Simulation summary

Calculations on bismuth vanadate (space group Cmmm, #65) with PET-OMat-S (machine-learned potential) yield a lowest ω$_{opt}$(Γ) (< 0 if imaginary) of -339.0 cm-1.
With modified Tersoff (force field), we obtain for hexagonal diamond Si (space group P63/mmc) (-0.5% uniaxial strain along [1-100]) a lowest ω$_{opt}$(Γ) (< 0 if imaginary) of 194.3 cm-1.
Calculations on GaAl$_{3}$P$_{2}$Sb$_{2}$ (space group P-4m2, #115) with SevenNet-l3i5 (machine-learned potential) yield a lowest ω$_{opt}$(Γ) (< 0 if imaginary) of 62.12 cm-1.
With GFN1-xTB (tight binding), we obtain for PbSi$_{4}$C$_{5}$ (space group R3m, #160) a lowest ω$_{opt}$(Γ) (< 0 if imaginary) of 78.59 cm-1.
With SevenNet-l3i5 (machine-learned potential), we obtain for Nb2S5 (space group I4/mmm) a lowest ω$_{opt}$(Γ) (< 0 if imaginary) of -93.35 cm-1.
With MACE-MPA-0 (machine-learned potential), we obtain for FeNiO$_{2}$ (space group P4/mmm, #123) a lowest ω$_{opt}$(Γ) (< 0 if imaginary) of 152.6 cm-1.
Calculations on HgZn2SeTe2 (space group P3m1) (+4.5% biaxial strain in the (10-10) plane, other dimensions held) with Stillinger-Weber (force field) yield a lowest ω$_{opt}$(Γ) (< 0 if imaginary) of 44.83 cm-1.
Calculations on rutile tin dioxide with PET-OMat-S (machine-learned potential) yield a lowest ω$_{opt}$(Γ) (< 0 if imaginary) of 19.33 cm-1.
Calculations on lithium tetraiodoaluminate (space group P-4m2, #115) with PBE+D3 (remark: doubtful: it relaxed to a cell whose proportions differ from the given one's by over 8%) yield a lowest ω$_{opt}$(Γ) (< 0 if imaginary) of 22.71 cm-1.
With SevenNet-0 (machine-learned potential), we obtain for SnGeSi$_{4}$N$_{8}$ (space group Pm, #6) a lowest ω$_{opt}$(Γ) (< 0 if imaginary) of 86.58 cm-1.
Calculations on ordered CdS$_{0.5}$Se$_{0.5}$ (space group P-6m2, #187) (under biaxial strain of +2.4% in the (0001) plane) with GGA-PBEsol yield a lowest ω$_{opt}$(Γ) (< 0 if imaginary) of 51.40 cm-1.
Experiment gives HfO2 (phase not stated) an electronic permittivity of 4 (refractive index squared) and a refractive index of 1.95 (infrared). Calculations on anatase hafnium oxide (space group I4$_{1}$/amd, #141) with GGA-PBE yield a lowest ω$_{opt}$(Γ) (< 0 if imaginary) of 114.0 cm-1, an average ε$_{∞}$ of 4.080, an isotropically averaged refractive index n(λ → ∞) of 2.020 and a birefringence (n$_{e}$ − n$_{o}$) of -0.022.
Calculations on MoSn2 (space group I4/mmm) with GGA-PBE yield a lowest ω$_{opt}$(Γ) (< 0 if imaginary) of 134.4 cm-1.
Calculations on 2H-SnS2 (space group P-3m1) (-1% uniaxial strain along [1-100]) with PBEsol+D3 yield a lowest ω$_{opt}$(Γ) (< 0 if imaginary) of 211.8 cm-1.
Calculations on W3Co3Ge2Si (space group P-6) with MACE-MPA-0 (machine-learned potential) yield a lowest ω$_{opt}$(Γ) (< 0 if imaginary) of 54.98 cm-1.
Calculations on Mn$_{2}$Pd$_{3}$Ag$_{3}$ (space group I4mm, #107) with SevenNet-l3i5 (machine-learned potential) yield a lowest ω$_{opt}$(Γ) (< 0 if imaginary) of 70.23 cm-1.
Calculations on Mg$_{2}$HfSiO$_{6}$ (space group R3, #146) with SevenNet-0 (machine-learned potential) yield a lowest ω$_{opt}$(Γ) (< 0 if imaginary) of 165.4 cm-1.
With PET-MAD-S 1.6 (machine-learned potential), we obtain for AlCu (space group P-6m2, #187) (uniaxial strain ε = +1% along [1-100]) a lowest ω$_{opt}$(Γ) (< 0 if imaginary) of 182.2 cm-1.
Calculations on Ge$_{7}$C$_{5}$ (space group R3, #146) with GFN1-xTB (tight binding) yield a lowest ω$_{opt}$(Γ) (< 0 if imaginary) of 94.00 cm-1.
With PET-OMat-S (machine-learned potential), we obtain for Co$_{2}$NiSi$_{6}$ (space group I4/mmm, #139) (+2.4% biaxial strain parallel to (001), zero out-of-plane strain) a lowest ω$_{opt}$(Γ) (< 0 if imaginary) of 122.4 cm-1.
Calculations on Na2VOsO6 (space group R-3) with CHGNet 0.3.0 (machine-learned potential) yield a lowest ω$_{opt}$(Γ) (< 0 if imaginary) of 30.85 cm-1.
With MACE-MPA-0+D3(BJ) (machine-learned potential), we obtain for ordered Sn$_{0.25}$Si$_{0.75}$O$_{2}$ (space group Immm, #71) a lowest ω$_{opt}$(Γ) (< 0 if imaginary) of 131.8 cm-1.
With MACE-MPA-0+D3(BJ) (machine-learned potential), we obtain for ordered GaP$_{0.5}$As$_{0.5}$ (space group P3m1, #156) (under biaxial strain of +0.8% in the (0001) plane) a lowest ω$_{opt}$(Γ) (< 0 if imaginary) of 79.20 cm-1.
Calculations on ordered GaP$_{0.8}$As$_{0.2}$ (space group R3m, #160) with PET-OMat-S (machine-learned potential) yield a lowest ω$_{opt}$(Γ) (< 0 if imaginary) of 50.79 cm-1.
Calculations on ordered Sn$_{0.5}$Ge$_{0.5}$C$_{7}$ (space group P-4m2, #115) (under biaxial strain of -0.5% in the (001) plane) with GGA-PBE yield a lowest ω$_{opt}$(Γ) (< 0 if imaginary) of 218.9 cm-1 and an average ε$_{∞}$ of 7.117.
Calculations on Li$_{2}$BiAsO$_{6}$ (space group P4/m, #83) with MACE-MPA-0 (machine-learned potential) yield a lowest ω$_{opt}$(Γ) (< 0 if imaginary) of -264.9 cm-1.
With PET-OMat-S (machine-learned potential), we obtain for YNi2P2 (space group I4/mmm) a lowest ω$_{opt}$(Γ) (< 0 if imaginary) of 131.3 cm-1.
Calculations on NaMgAs (space group P4/nmm) with GGA-PBE yield a lowest ω$_{opt}$(Γ) (< 0 if imaginary) of 82.13 cm-1.
Calculations on nickel diarsenide (space group Fm-3m, #225) with MACE-MPA-0 (machine-learned potential) yield a lowest ω$_{opt}$(Γ) (< 0 if imaginary) of 129.9 cm-1.
Calculations on Fe$_{2}$Co$_{2}$Ni (space group I4mm, #107) with EAM (force field) yield a lowest ω$_{opt}$(Γ) (< 0 if imaginary) of 120.4 cm-1.
With SevenNet-0 (machine-learned potential), we obtain for Li$_{2}$SrMgP$_{2}$O$_{8}$ (space group P-3, #147) a lowest ω$_{opt}$(Γ) (< 0 if imaginary) of 76.76 cm-1.
Calculations on a sheet of MoSSe (+4.8% biaxial strain in its plane) with GGA-PBEsol yield a lowest ω$_{opt}$(Γ) (< 0 if imaginary) of 111.5 cm-1.